First-principles data

We ran r²SCAN on Cu2SiSeTe2 (Cmc21) and found that its onset energy of strong light absorption (abs. coeff. 10/μm) is 1.162 eV, its R at 589 nm is 36.34 %, its real refractive index (589 nm) is 3.595, its optical extinction coefficient at a wavelength of 589 nm is 1.214, its real refractive index (193 nm) is 2.072 and its optical extinction coefficient at a wavelength of 193 nm is 2.073.
We ran GGA-PBEsol on Re3UO12 (Im-3m) and found that its enthalpy of formation is -1.93 eV atom⁻¹.
When Ag substituting for Pt in LaPt4Au8 (I4/mmm) (25% Ag) is calculated with r²SCAN, the N(E) within ~0.4 eV of EF is 0.313 states/eV per atom.
When Ti5MoZn4 (P4/mmm) is calculated with r²SCAN, the enthalpy of formation is -0.23 eV atom⁻¹.
We ran GGA-PBEsol on InY2P (R-3m) and found that its atomic volume is 25.3 Å³/atom.
We ran r²SCAN on Pb3TeO4I2 (Amm2) and found that its electron effective mass is 0.42 mₑ.
When a (11-20)-oriented surface of Cd3Mg2S3Se2 (R3m) (film 4.1 angstroms in thickness) is calculated with GGA-PBEsol, the EA is 3.65 eV.
When the (10-10) surface of Sc2Fe3Si (P63/mmc) (8.5 Å film) is calculated with HSE, the N(E) within ~0.2 eV of EF is 0.346 states/eV per atom, the near-EF spin polarization is 2.91 % and the largest atomic spin magnetic moment is 2.929 μ_B.